Relaxed structures from a DFT study of interstitial O near the interface of Al2O3 on As-terminated In0.5Ga0.5As(001)

They can include metastable forms and reference structures, such as a clean host or a free molecule. Learned potentials proposed many of the starting structures, and made any amorphous part.

A periodic cell (Al116As112Ga48H8In48O163, charge +1, net moment 1 μB), relaxed in HSE06:
495
Lattice="11.849 11.7451 0 -11.849 11.7451 0 -0.5169 -0.4714 31.2563" pbc="T T T"
As 4.157 4.742 0.214
As -10.929 12.477 0.23
As 0.929 12.487 0.215
As -3.9 13.812 0.247
As 7.943 13.815 0.246
As 4.158 16.479 0.203
As -3.728 7.746 0.275
As -3.731 19.488 0.269
As -1.199 4.856 0.407
H 5.259 5.775 0.399
As -1.2 16.596 0.382
H 5.258 17.515 0.386
As 0.669 6.517 0.504
As 0.667 18.26 0.474
As -8.39 9.37 0.643
As 3.457 9.366 0.635
As -2.249 9.7 0.646
As 9.599 9.697 0.642
In -6.059 8.734 1.539
In 5.789 8.734 1.536
In -0.049 14.515 1.54
In -0.047 2.768 1.552
Ga -9.19 11.497 1.612
Ga 2.659 11.496 1.601
Ga 8.525 11.755 1.75
In -6.122 14.706 1.668
In 5.726 14.708 1.666
Ga -3.325 11.756 1.75
Ga 2.626 5.739 1.905
Ga -2.845 5.946 1.877
In -0.152 8.628 1.879
Ga 2.623 17.486 1.885
Ga -2.842 17.687 1.861
In -0.147 20.368 1.865
As -7.733 13.085 3.008
As 4.116 13.085 3.002
As -4.472 4.423 3.112
As -1.765 13.155 3.095
As 10.084 13.153 3.103
As -4.469 16.167 3.107
As 4.186 7.22 3.175
As -4.612 10.189 3.197
As 7.239 10.185 3.197
As 4.182 18.962 3.166
As 1.414 4.128 3.285
As 1.391 10.155 3.293
As 1.412 15.879 3.27
As 1.389 21.892 3.293
As -1.709 7.313 3.512
As -1.703 19.052 3.499
In -0.269 11.641 4.646
In -6.199 11.686 4.628
In 5.65 11.685 4.623
Ga -3.16 14.591 4.577
Ga 8.687 14.591 4.581
In 5.713 5.74 4.674
Ga 2.799 8.662 4.674
In 11.584 11.635 4.651
Ga -9.003 14.491 4.678
Ga 2.843 14.497 4.664
In 5.706 17.488 4.672
Ga 2.798 20.401 4.671
In -0.132 5.662 4.756
Ga -3.209 8.777 4.76
Ga 8.648 8.769 4.754
In -0.129 17.405 4.75
As -4.58 7.25 6.147
As 7.281 7.241 6.147
As -7.729 10.181 6.131
As 4.121 10.186 6.131
As -10.437 13.052 6.115
As -4.537 13.12 6.071
As 1.404 13.066 6.101
As 7.308 13.121 6.072
As -1.824 16.002 6.146
As 4.16 15.986 6.149
As 4.17 4.236 6.155
As -1.829 4.261 6.151
As 1.44 7.201 6.159
As -1.82 10.217 6.188
As 10.034 10.208 6.19
As 1.442 18.942 6.158
In -0.179 2.799 7.574
Ga 2.788 5.729 7.598
Ga -3.189 5.785 7.591
In -6.143 8.728 7.626
In -0.197 8.688 7.585
In 5.713 8.724 7.614
Ga -9.096 11.61 7.623
Ga 2.741 11.625 7.603
Ga -3.189 11.683 7.604
Ga 8.658 11.678 7.597
In -6.088 14.541 7.628
In -0.18 14.548 7.579
In 5.75 14.546 7.619
Ga -3.178 17.518 7.593
Ga 2.783 17.472 7.604
In -0.192 20.424 7.589
As -4.548 4.323 9.074
As 1.393 4.287 9.055
As 4.129 7.213 9.053
As -1.825 7.251 9.064
As -10.458 10.142 9.088
As -4.537 10.202 9.08
As 1.382 10.165 9.068
As 7.317 10.196 9.073
As -7.709 13.081 9.089
As -1.791 13.109 9.06
As 4.114 13.096 9.069
As 10.051 13.113 9.053
As 1.39 16.036 9.064
As -4.527 16.053 9.083
As -1.809 18.978 9.07
As 4.121 18.96 9.064
In -0.217 -0.115 10.517
Ga 2.776 2.839 10.517
Ga -3.156 2.854 10.49
In -0.244 5.743 10.497
In 5.697 5.76 10.546
Ga 2.754 8.676 10.498
Ga 8.683 8.724 10.542
In -0.21 11.637 10.536
In 5.706 11.635 10.539
Ga -3.133 14.59 10.515
Ga 2.759 14.58 10.533
In -0.238 17.479 10.529
Ga 2.752 20.394 10.541
Ga -3.174 8.741 10.556
In -6.111 11.638 10.588
In 5.683 17.51 10.562
As 1.329 7.242 11.934
As 7.289 13.187 11.947
As 1.364 1.404 11.96
As -1.811 4.27 12.003
As 4.123 4.278 12.043
As 7.289 7.246 11.99
As -4.573 7.256 12.002
As -7.689 10.089 11.994
As 4.159 10.093 11.965
As -1.791 10.201 12.042
As 10.062 10.192 12.028
As 1.365 13.149 11.986
As -4.495 13.166 12.007
As -1.776 15.982 12.039
As 1.347 18.939 12.006
As 4.105 16.029 12.055
Ga -9.076 11.642 13.292
Ga 2.778 11.619 13.301
Ga -3.219 5.747 13.403
Ga 2.669 5.789 13.381
Ga 8.656 11.747 13.378
Ga -3.205 17.477 13.385
In -0.199 2.842 13.506
In -0.205 8.688 13.489
In 5.733 8.681 13.547
Ga -3.103 11.758 13.489
In -6.049 14.614 13.532
In 5.765 14.611 13.534
Ga 2.649 17.442 13.497
In -0.204 20.425 13.496
In -6.119 8.675 13.583
In -0.18 14.558 13.592
As -10.398 10.271 14.838
As 1.406 10.274 14.808
As -7.698 13.005 14.793
As 4.134 13.018 14.791
As -1.895 7.177 14.864
As 3.994 7.184 14.893
As -4.468 10.296 14.89
As 7.378 10.293 14.863
As -1.887 18.903 14.858
As 3.992 18.906 14.937
As -1.862 1.421 14.968
As -4.57 4.448 15.044
As 1.326 4.408 14.97
As -4.543 16.188 15.043
As -1.728 13.113 15.145
As 1.374 16.004 15.143
Ga 2.863 2.865 16.132
Ga -3.078 8.814 16.305
Ga 8.72 8.763 16.276
Ga -9.008 8.858 16.33
Ga 2.838 8.903 16.27
In 11.399 11.398 16.291
In -6.21 11.565 16.405
In 5.617 11.567 16.366
Ga 2.78 14.287 16.421
Ga -3.194 2.963 16.462
In -0.35 5.835 16.489
In 5.5 5.777 16.509
Ga -3.157 14.705 16.467
In -0.347 17.534 16.473
In -0.092 11.541 16.604
In 5.486 17.49 16.568
As 1.219 1.449 17.32
As -5.284 7.991 17.518
As 0.732 8.02 17.491
As 6.555 7.995 17.512
As 0.703 19.743 17.486
H 8.454 12.089 17.723
As -7.278 15.321 17.69
H -3.428 12.11 17.751
As 2.125 12.327 17.778
As -4.538 13.146 17.777
As 7.332 13.111 17.773
As 4.579 15.272 17.753
As -1.218 9.499 17.912
As -7.154 9.6 17.904
As 4.674 9.622 17.859
As -1.251 21.222 17.88
As -1.82 4.475 18.25
As -1.856 16.26 18.254
O -9.786 12.308 18.589
H 1.047 7.718 18.942
H 0.991 19.487 18.95
Al 3.042 3.946 19.436
Al 3.021 15.692 19.445
O -2.258 11.518 19.74
O 1.438 4.644 19.766
O -4.944 5.894 19.822
O 9.629 11.49 19.76
O 1.421 16.403 19.755
O -4.958 17.657 19.827
Al -0.113 3.692 19.871
Al -4.918 7.834 19.915
Al 6.926 7.85 19.909
Al -0.157 15.493 19.87
O 0.069 1.895 20.021
Al -3.188 5.703 19.977
O -0.004 13.707 19.961
Al -3.204 17.463 19.982
Al 1.57 12.798 20.075
O -4.898 9.602 20.208
O 6.957 9.62 20.191
Al -10.193 12.735 20.212
Al -4.395 13.489 20.213
Al 7.496 13.485 20.208
O 4.549 12.101 20.307
O -3.055 7.48 20.394
O -7.362 12.054 20.383
O -3.056 19.238 20.399
Al -1.417 1.026 20.528
O -2.674 2.32 20.529
Al -3.517 10.672 20.519
Al 8.351 10.667 20.532
Al -1.451 12.803 20.499
O -2.724 14.084 20.522
O 3.845 5.154 20.558
Al -6.226 10.792 20.642
Al 5.648 10.827 20.632
O -9.056 14.206 20.56
O 3.839 16.9 20.564
O 2.764 14.236 20.656
O -5.789 14.517 20.722
O 6.122 14.534 20.709
Al -7.36 13.661 20.833
Al 4.521 13.707 20.762
Al -6.351 5.733 20.873
Al 5.487 5.756 20.877
O -4.737 11.903 20.942
Al 2.152 5.831 21.044
O 7.149 11.91 20.958
O -6.381 7.496 21.091
O 5.463 7.52 21.089
Al 2.146 17.574 21.051
O 1.137 11.622 21.272
O 2.651 7.512 21.401
O -10.646 11.593 21.408
O 2.647 19.248 21.427
O -0.665 3.845 21.591
O -3.073 4.95 21.605
O 0.411 6.378 21.598
O -0.698 15.602 21.596
O -3.106 16.704 21.607
O 0.403 18.115 21.603
Al -1.998 8.249 21.658
Al -2.003 19.981 21.684
O -0.298 8.885 21.842
O -2.701 9.879 21.873
O 9.146 9.866 21.892
O -0.3 20.604 21.883
Al -2.48 3.315 22.021
Al -7.689 8.288 22.03
Al 4.15 8.324 22.012
O -7.103 10.003 22.04
O 4.749 10.04 22.017
Al -2.514 15.067 22.017
O -1.318 0.717 22.302
O -1.344 12.491 22.275
O -5.577 5.118 22.398
Al 1.097 7.85 22.376
Al 0.654 10.401 22.362
O -5.608 16.868 22.402
Al 1.093 19.557 22.426
Al 0.653 22.101 22.44
O 2.015 4.778 22.519
O -7.461 14.401 22.528
O 4.437 14.397 22.496
Al -5.681 15.071 22.473
Al 6.206 15.065 22.461
O 2.002 16.492 22.497
Al 0.208 4.981 22.633
O -4.066 14.291 22.635
O 7.822 14.284 22.642
Al 0.204 16.718 22.636
Al 2.732 14.93 22.726
Al 2.741 3.253 22.878
Al -3.898 5.885 22.923
Al -3.927 17.629 22.929
O -2.561 7.166 22.981
O 1.944 9.398 23.013
O -2.586 18.902 22.996
O -9.922 9.345 23.085
Al -2.106 10.849 23.223
Al -0.403 1.831 23.343
O 1.265 2.441 23.339
Al 9.735 10.826 23.251
Al -0.428 13.595 23.327
O 1.252 14.168 23.297
Al -7.051 10.957 23.597
Al 4.802 10.976 23.584
O -1.713 2.991 23.675
O -7.723 7.693 23.733
O 4.107 7.724 23.717
O -1.758 14.731 23.67
O -0.428 10.742 23.816
O -5.951 12.488 23.751
O 5.905 12.487 23.751
O -0.45 22.433 23.864
O -3.371 11.767 24.013
O 8.475 11.758 24.025
Al -4.369 13.224 24.016
Al 7.485 13.223 24.021
O 1.242 7.308 24.078
O -8.295 12.241 24.145
O 3.551 12.261 24.112
O 1.263 18.964 24.109
O -4.739 7.035 24.239
O -4.767 18.774 24.248
O -0.381 5.166 24.323
O -5.735 14.895 24.318
O 6.147 14.887 24.309
O -0.403 16.885 24.317
O -3.502 4.842 24.384
O -5.706 10.003 24.382
O 6.127 10 24.378
Al 4.652 13.684 24.43
O -3.537 16.585 24.386
O -2.79 9.438 24.512
O 9.032 9.425 24.532
Al -7.195 13.662 24.471
Al -3.028 7.715 24.619
Al -9.251 8.515 24.586
Al 2.583 8.576 24.553
O 3.242 15.042 24.603
Al -3.052 19.448 24.634
O 3.242 3.296 24.667
Al -6.432 7.166 24.798
Al 5.386 7.18 24.792
O 3.765 9.972 24.848
Al -1.861 4.274 24.906
O -8.072 9.941 24.865
Al -1.892 16.022 24.895
O -0.002 1.361 25.008
Al -4.125 10.445 24.962
Al 7.703 10.445 24.968
O -0.015 13.161 25.008
Al -5.139 4.621 25.103
Al -5.175 16.377 25.111
Al 1.543 14.151 25.191
Al 1.528 2.355 25.252
O 5.105 5.476 25.276
Al 0.817 6.117 25.319
O 5.142 17.205 25.264
Al -11.971 11.433 25.428
Al -0.116 11.475 25.396
Al 0.852 17.733 25.351
Al -8.812 11.42 25.693
Al 3.026 11.456 25.665
Al 3.603 4.617 25.849
O -3.946 13.408 25.808
O 7.907 13.401 25.814
Al 3.631 16.346 25.807
O 2.463 5.888 25.947
O 1.364 10.745 25.931
O -2.258 6.985 25.955
Al -6.513 9.829 26
Al 5.312 9.843 25.997
O -10.48 10.728 25.962
O 2.527 17.645 25.959
O -2.269 18.709 25.957
O 1.014 15.481 26.203
O 0.984 3.642 26.271
O -6.5 8.072 26.327
O 5.323 8.085 26.319
O 2.228 8.431 26.305
O -9.368 13.023 26.304
O 2.465 13.06 26.265
O -6.895 13.708 26.282
O 4.95 13.723 26.254
O 2.235 20.166 26.334
O -1.98 15.191 26.446
O -1.975 3.436 26.454
O -1.513 11.794 26.479
O 10.333 11.782 26.504
Al -2.323 1.654 26.621
O -4.719 10.236 26.597
O 7.098 10.251 26.601
Al -2.321 13.41 26.608
Al -5.281 14.075 26.77
Al 6.564 14.074 26.761
O -5.03 15.838 26.756
O 6.84 15.834 26.752
O 0.302 6.714 26.91
O -7.409 11.094 26.883
O 4.414 11.115 26.873
O 0.318 18.41 26.917
Al -1.234 19.27 27.226
Al -1.259 7.552 27.254
O -0.696 9.25 27.267
Al 1.144 9.552 27.333
O -0.694 20.975 27.264
O 3.52 15.592 27.45
Al 1.146 21.282 27.358
O 3.515 3.844 27.475
Al 2.146 6.983 27.475
Al 3.507 13.777 27.527
Al 2.17 18.715 27.484
Al -8.342 13.767 27.559
Al 1.113 3.639 28.002
Al -1.208 10.825 27.985
Al 10.627 10.799 28.003
Al 1.13 15.413 27.957
Al -6.624 7.608 28.063
Al 5.208 7.61 28.053
O 3.834 6.518 28.246
Al -2.148 3.698 28.312
Al -5.078 4.839 28.349
Al -4.139 10.008 28.26
Al 7.68 10.016 28.264
Al -2.145 15.452 28.306
O 3.855 18.265 28.267
O -2.472 1.926 28.384
O -5.242 6.573 28.438
O 6.586 6.57 28.431
O -3.424 8.456 28.383
O 8.38 8.464 28.391
O -11.384 11.099 28.394
O 0.479 11.125 28.366
O -2.463 13.677 28.374
O -4.938 13.76 28.43
O 6.902 13.758 28.424
Al -5.088 16.583 28.355
O 1.865 2.112 28.635
O 1.789 8.449 28.648
Al -7.082 11.203 28.648
Al 4.753 11.22 28.639
O 1.854 13.875 28.592
O -0.489 4.089 28.697
O 1.685 5.279 28.715
O -2.785 11.113 28.711
O 9.045 11.107 28.717
O -0.477 15.851 28.654
O 1.706 17.028 28.7
O 1.788 20.173 28.669
O -3.374 4.903 28.763
O -1.499 6.746 28.837
O -7.13 9.148 28.791
O 4.708 9.154 28.776
O -3.379 16.655 28.752
O -1.506 18.501 28.82
O -7.381 13.065 28.912
O 4.455 13.082 28.893
Al 3.617 4.888 28.989
O -5.284 11.16 29.011
O 6.543 11.173 29.015
Al 3.634 16.626 28.975
Al -3.397 6.851 29.108
Al -3.406 18.602 29.093
O -8.863 11.025 29.175
O 2.985 11.041 29.18
Al -3.843 12.541 29.207
Al 7.997 12.544 29.209
O -6.415 15.829 29.224
O 5.436 15.834 29.21
Al 1.559 12.206 29.339
Al -0.074 17.481 29.318
Al -0.084 5.719 29.356
Al -10.292 12.183 29.356
Al -8.777 9.267 29.587
Al 3.066 9.28 29.579
Al -6.167 14.088 29.701
Al 5.674 14.092 29.692
H -2.364 9.446 30.47
H 9.48 9.443 30.465

A periodic cell (Al116As112Ga48H8In48O163), relaxed in HSE06:
495
Lattice="11.849 11.7451 0 -11.849 11.7451 0 -0.5169 -0.4714 31.2563" pbc="T T T"
As 4.155 4.754 0.205
As -10.915 12.496 0.236
As 0.935 12.504 0.223
As -3.914 13.822 0.235
As 7.943 13.822 0.238
As 4.17 16.486 0.212
As -3.722 7.752 0.277
As -3.728 19.497 0.273
As -1.185 4.878 0.407
H 5.255 5.791 0.375
As -1.191 16.615 0.383
H 5.269 17.523 0.388
As 0.682 6.537 0.495
As 0.678 18.276 0.465
As 3.463 9.381 0.638
As -2.246 9.711 0.645
As 9.604 9.706 0.643
As -8.375 9.393 0.652
In -6.048 8.744 1.546
In 5.795 8.746 1.539
In -0.044 14.534 1.544
In -0.037 2.787 1.554
Ga -9.178 11.519 1.618
Ga 2.667 11.512 1.605
Ga -3.324 11.772 1.746
In -6.12 14.73 1.663
In 5.737 14.721 1.672
Ga 8.532 11.768 1.75
Ga 2.635 5.757 1.903
Ga -2.834 5.963 1.882
In -0.143 8.646 1.878
Ga 2.63 17.502 1.885
Ga -2.834 17.704 1.867
In -0.135 20.383 1.862
As -7.721 13.107 3.014
As 4.125 13.101 3.009
As -4.461 4.438 3.118
As -1.762 13.173 3.094
As 10.091 13.17 3.103
As -4.462 16.185 3.109
As 4.194 7.236 3.179
As -4.604 10.206 3.202
As 7.245 10.201 3.2
As 4.189 18.976 3.171
As 1.423 4.149 3.288
As 1.399 10.173 3.297
As 1.419 15.897 3.274
As 1.398 21.91 3.295
As -1.697 7.332 3.516
As -1.692 19.07 3.501
In -6.189 11.705 4.635
In 5.661 11.703 4.632
Ga -3.153 14.61 4.582
Ga 8.698 14.608 4.589
In 5.724 5.76 4.681
Ga 2.808 8.681 4.68
In -0.261 11.664 4.65
In 11.593 11.654 4.655
Ga -8.993 14.512 4.684
Ga 2.85 14.517 4.671
In 5.716 17.504 4.679
Ga 2.806 20.42 4.677
In -0.121 5.681 4.764
Ga -3.198 8.797 4.766
Ga 8.659 8.788 4.759
In -0.121 17.425 4.758
As -7.721 10.202 6.137
As 4.13 10.205 6.139
As -10.429 13.073 6.121
As -4.528 13.142 6.079
As 1.41 13.089 6.11
As 7.318 13.139 6.08
As -1.818 4.28 6.158
As 4.18 4.257 6.162
As 1.452 7.221 6.168
As -4.572 7.27 6.152
As 7.292 7.263 6.154
As -1.809 10.239 6.194
As 10.043 10.229 6.196
As -1.816 16.023 6.153
As 4.168 16.004 6.157
As 1.449 18.962 6.166
In -0.169 2.82 7.586
Ga 2.8 5.75 7.61
Ga -3.18 5.805 7.598
In -6.134 8.749 7.635
In -0.186 8.711 7.593
In 5.726 8.746 7.627
Ga -9.087 11.632 7.633
Ga 2.751 11.648 7.612
Ga -3.178 11.706 7.614
Ga 8.67 11.699 7.609
In -6.078 14.564 7.64
In -0.171 14.574 7.595
In 5.758 14.565 7.63
Ga -3.167 17.541 7.606
Ga 2.791 17.493 7.614
In -0.182 20.448 7.601
As -4.54 4.345 9.081
As 1.404 4.309 9.065
As 4.143 7.234 9.065
As -1.813 7.273 9.068
As -10.45 10.168 9.098
As -4.527 10.226 9.087
As 1.394 10.188 9.077
As 7.33 10.219 9.086
As -7.701 13.106 9.098
As -1.783 13.134 9.073
As 4.124 13.117 9.083
As 10.062 13.134 9.064
As -4.516 16.077 9.094
As 1.394 16.066 9.082
As -1.799 19.004 9.083
As 4.127 18.982 9.072
In -0.202 -0.085 10.539
Ga -3.146 2.879 10.503
Ga 2.783 2.86 10.537
In -0.233 5.767 10.509
Ga 2.767 8.699 10.511
In -0.2 11.66 10.549
Ga -3.123 14.618 10.535
Ga 2.766 14.605 10.545
In -6.158 5.787 10.571
In 5.71 5.782 10.565
Ga -3.163 8.762 10.562
Ga 8.699 8.754 10.564
In -6.099 11.664 10.599
In 5.72 11.658 10.559
In -0.225 17.52 10.558
Ga 2.76 20.419 10.554
As 1.343 7.266 11.944
As 1.375 1.431 11.982
As -1.799 4.295 12.009
As -4.563 7.28 12.004
As 7.303 7.272 12.006
As -7.678 10.114 11.996
As 4.175 10.109 11.981
As -4.489 13.195 12.022
As 1.375 13.171 11.999
As 7.304 13.211 11.962
As 1.344 18.995 12.038
As 4.133 4.304 12.057
As -1.778 10.219 12.051
As 10.075 10.224 12.05
As -1.767 16.017 12.058
As 4.107 16.058 12.065
Ga 2.789 11.636 13.312
Ga -9.058 11.661 13.31
Ga -3.213 5.77 13.41
Ga 2.678 5.814 13.403
Ga 8.683 11.789 13.411
Ga -3.191 17.516 13.418
In -0.191 2.877 13.534
In -0.196 8.702 13.505
Ga -3.094 11.779 13.496
In 5.771 14.637 13.542
Ga 2.655 17.483 13.507
In -6.107 8.702 13.586
In 5.749 8.699 13.576
In -6.049 14.636 13.559
In -0.168 14.589 13.606
In -0.179 20.504 13.56
As 1.425 10.283 14.82
As -7.696 13.032 14.807
As 4.141 13.038 14.797
As -1.884 7.189 14.877
As 4.018 7.193 14.92
As -4.455 10.315 14.897
As 7.39 10.323 14.875
As -10.386 10.358 14.896
As 4.002 18.946 14.945
As -1.871 18.955 14.887
As -1.839 1.452 14.996
As 1.356 4.429 14.982
As -4.57 4.472 15.046
As -1.714 13.132 15.148
As -4.534 16.213 15.061
As 1.38 16.044 15.154
Ga -9.039 14.549 16.184
Ga -3.064 8.832 16.311
Ga -8.993 8.903 16.337
Ga 2.848 8.905 16.294
Ga 8.78 8.854 16.306
In -0.254 -0.088 16.443
In -6.202 11.594 16.401
In 5.626 11.59 16.379
Ga 2.788 14.32 16.418
Ga -3.169 3.009 16.469
In -0.346 5.82 16.497
Ga -3.141 14.727 16.471
In -0.328 17.588 16.499
In 5.505 5.772 16.562
In -0.078 11.555 16.607
In 5.494 17.519 16.567
As -5.271 8.014 17.526
As 0.735 8.018 17.494
As 6.588 8.013 17.517
As 0.731 19.805 17.494
As 1.108 1.872 17.631
H -3.41 12.123 17.738
H 8.465 12.111 17.706
As -7.28 15.297 17.711
As 2.137 12.357 17.775
As 7.343 13.133 17.756
As -4.519 13.159 17.768
As 4.589 15.296 17.751
As -1.202 9.513 17.916
As -7.131 9.632 17.912
As 4.701 9.634 17.877
As -1.18 21.34 17.886
As -1.837 4.462 18.244
As -1.84 16.271 18.255
O -9.806 12.459 18.681
H 1.052 7.732 18.946
H 1.032 19.549 18.955
Al 3 3.93 19.433
Al 3.024 15.687 19.445
O -2.273 11.506 19.745
Al -0.051 3.564 19.755
O 1.43 4.666 19.778
O -4.96 5.9 19.821
O 9.579 11.438 19.78
O 1.42 16.392 19.757
O -4.961 17.638 19.829
Al -4.928 7.833 19.925
Al 6.917 7.825 19.917
Al -0.157 15.48 19.874
Al -3.199 5.705 19.958
O -0.005 13.693 19.956
Al -3.205 17.449 19.984
Al 1.576 12.794 20.077
O -4.914 9.596 20.228
O 6.928 9.585 20.222
Al -4.394 13.489 20.202
Al 7.477 13.453 20.192
O 0.039 1.802 20.254
O 4.507 12.089 20.315
Al -10.201 12.698 20.33
O -3.062 7.48 20.39
O -7.389 12.068 20.397
O -3.06 19.218 20.412
O -2.696 2.265 20.533
Al -3.538 10.67 20.529
Al -1.453 12.789 20.495
O -2.72 14.075 20.515
Al -1.468 0.953 20.581
O 3.837 5.134 20.567
Al 8.308 10.629 20.572
Al -6.259 10.789 20.623
Al 5.602 10.798 20.603
O 3.835 16.892 20.57
O -9.085 14.241 20.735
O 2.765 14.237 20.673
O -5.775 14.529 20.713
O 6.118 14.513 20.712
Al -7.349 13.679 20.827
Al 4.518 13.693 20.779
Al -6.358 5.729 20.879
Al 5.479 5.727 20.876
O -4.762 11.905 20.923
O 7.104 11.886 20.948
Al 2.141 5.827 21.048
O -6.394 7.49 21.1
O 5.455 7.491 21.097
Al 2.139 17.561 21.054
O 1.139 11.62 21.273
O 2.645 7.51 21.406
O 2.634 19.231 21.445
O -0.696 3.874 21.489
O -10.593 11.526 21.513
O -3.096 4.946 21.583
O 0.402 6.394 21.601
O -0.693 15.574 21.605
O -3.102 16.683 21.606
O 0.392 18.09 21.611
Al -2.003 8.247 21.653
Al -2.015 19.956 21.703
O -0.308 8.894 21.847
O 9.119 9.829 21.925
O -2.713 9.875 21.877
O -0.314 20.566 21.929
Al -2.463 3.322 21.969
Al -7.702 8.277 22.041
Al 4.146 8.304 22.014
O -7.125 9.995 22.035
O 4.727 10.025 22.013
Al -2.514 15.045 22.017
O 10.494 12.353 22.345
O -1.342 12.481 22.271
O -5.581 5.107 22.401
Al 1.087 7.85 22.379
Al 0.648 10.402 22.364
O -5.602 16.854 22.406
O 1.99 4.755 22.508
O -7.416 14.377 22.544
O 4.442 14.387 22.506
Al -5.669 15.058 22.475
Al 6.219 15.054 22.461
O 2.002 16.479 22.499
Al 1.083 19.511 22.466
Al 0.643 22.047 22.506
Al 0.181 4.956 22.57
O -4.064 14.265 22.629
O 7.834 14.281 22.649
Al 0.204 16.694 22.646
Al 2.718 3.189 22.722
Al 2.734 14.918 22.712
Al -3.894 5.872 22.914
Al -3.929 17.605 22.926
O -2.565 7.161 22.975
O 1.932 9.4 23.019
O -2.605 18.879 23.012
O -9.936 9.285 23.136
Al -2.111 10.84 23.228
Al -0.397 1.768 23.306
O 1.258 2.395 23.289
Al 9.73 10.79 23.279
Al -0.428 13.586 23.325
O 1.255 14.162 23.296
O -1.68 2.966 23.612
Al -7.057 10.94 23.595
Al 4.792 10.966 23.576
O -7.72 7.67 23.743
O 4.096 7.719 23.722
O 5.902 12.475 23.75
O -1.767 14.707 23.673
O -0.431 10.75 23.824
O -5.95 12.463 23.776
O -0.463 22.37 23.92
O 8.457 11.722 24.04
O -3.375 11.761 24.016
Al -4.377 13.219 24.025
Al 7.49 13.2 24.009
O 1.233 7.314 24.083
O -8.3 12.218 24.133
O 3.547 12.259 24.11
O 1.272 18.887 24.14
O -4.733 7.011 24.243
O -0.39 5.153 24.281
O -5.711 14.879 24.327
O 6.149 14.879 24.312
O -0.409 16.851 24.323
O -4.783 18.729 24.281
O -3.485 4.822 24.368
O -5.712 9.97 24.374
O 6.108 9.98 24.377
Al -7.213 13.66 24.442
Al 4.654 13.679 24.423
O -3.535 16.565 24.38
O -2.795 9.434 24.509
O 3.217 3.27 24.613
Al -3.029 7.709 24.613
Al -9.247 8.463 24.611
Al 2.57 8.571 24.551
O 9.008 9.388 24.564
O 3.242 15.043 24.604
Al -3.068 19.412 24.655
Al -6.422 7.155 24.803
Al 5.362 7.158 24.799
O 3.749 9.971 24.848
Al -1.843 4.23 24.859
O -8.077 9.918 24.874
Al -1.901 16.001 24.891
O 0.003 1.342 24.985
Al -4.137 10.438 24.952
Al 7.68 10.415 24.975
O -0.01 13.173 25.015
Al -5.12 4.614 25.094
Al -5.182 16.386 25.098
Al 1.542 2.355 25.191
Al 1.548 14.164 25.182
O 5.08 5.451 25.261
Al 0.814 6.086 25.288
O 5.16 17.194 25.271
Al -11.961 11.426 25.445
Al -0.117 11.486 25.4
Al 0.87 17.638 25.389
Al -8.816 11.41 25.685
Al 3.018 11.459 25.662
Al 3.571 4.585 25.802
O -3.948 13.402 25.815
O 7.91 13.389 25.804
Al 3.655 16.337 25.812
O 2.462 5.884 25.929
O 1.358 10.753 25.943
O -2.277 6.996 25.964
Al -6.521 9.818 25.997
Al 5.287 9.832 25.995
O -10.476 10.72 25.99
O 2.559 17.641 25.987
O -2.27 18.675 25.972
O 0.985 3.64 26.225
O 1.024 15.523 26.187
O -6.498 8.062 26.333
O 5.303 8.074 26.32
O 2.224 8.435 26.308
O -9.378 13.019 26.278
O 2.46 13.069 26.26
O -6.912 13.718 26.266
O 4.948 13.718 26.251
O -1.965 3.412 26.42
O -1.978 15.183 26.45
O 2.229 20.152 26.354
O -1.513 11.797 26.483
O 10.341 11.772 26.513
Al -2.323 1.635 26.611
O -4.729 10.236 26.591
O 7.07 10.241 26.607
Al -2.33 13.406 26.615
Al -5.295 14.086 26.747
Al 6.567 14.067 26.745
O -5.031 15.848 26.745
O 6.854 15.825 26.746
O 0.301 6.698 26.882
O -7.41 11.093 26.877
O 4.399 11.114 26.874
O 0.327 18.368 26.944
Al -1.245 7.542 27.237
Al -1.221 19.246 27.223
O -0.699 9.244 27.266
Al 1.139 9.551 27.335
O -0.692 20.954 27.272
Al 1.147 21.272 27.374
O 3.485 3.837 27.452
Al 2.138 6.976 27.454
Al -8.354 13.761 27.533
Al 3.51 13.769 27.523
O 3.525 15.582 27.456
Al 2.182 18.706 27.499
Al 1.113 3.636 27.96
Al -1.219 10.818 27.983
Al 10.618 10.778 28.005
Al 1.137 15.416 27.954
Al -6.615 7.604 28.071
Al 5.197 7.604 28.054
O 3.82 6.516 28.242
Al -2.147 3.693 28.274
Al -5.069 4.828 28.343
Al -4.154 10.016 28.257
Al 7.661 10.012 28.267
Al -2.148 15.455 28.305
Al -5.096 16.582 28.347
O 3.865 18.262 28.29
O -2.478 1.926 28.37
O -5.235 6.562 28.439
O 6.577 6.568 28.437
O -3.451 8.465 28.406
O 8.363 8.464 28.4
O -11.398 11.081 28.414
O 0.465 11.12 28.377
O -2.472 13.681 28.382
O 6.895 13.746 28.41
O -4.951 13.767 28.412
O 1.847 2.103 28.609
O 1.777 8.441 28.647
Al -7.09 11.208 28.638
Al 4.742 11.214 28.639
O 1.844 13.871 28.582
O -0.475 15.853 28.643
O -0.492 4.083 28.667
O 1.675 5.271 28.699
O -2.797 11.119 28.703
O 9.034 11.102 28.71
O 1.72 17.013 28.714
O 1.791 20.162 28.687
O -3.364 4.895 28.752
O -1.497 6.747 28.825
O -7.127 9.146 28.791
O 4.697 9.151 28.775
O -3.386 16.653 28.754
O -1.513 18.499 28.823
O -7.397 13.067 28.898
O 4.447 13.077 28.896
Al 3.602 4.882 28.965
O -5.295 11.172 29.006
O 6.531 11.171 29.023
Al 3.643 16.618 28.982
Al -3.396 6.851 29.098
Al -3.412 18.601 29.092
O -8.871 11.021 29.166
O 2.972 11.037 29.177
Al 7.994 12.543 29.2
Al -3.855 12.551 29.195
O -6.433 15.828 29.203
O 5.445 15.826 29.208
Al -0.089 5.706 29.348
Al -10.299 12.182 29.346
Al 1.55 12.204 29.336
Al -0.069 17.485 29.303
Al -8.772 9.266 29.591
Al 3.054 9.274 29.575
Al -6.181 14.089 29.68
Al 5.676 14.083 29.684
H -2.362 9.455 30.469
H 9.479 9.452 30.465
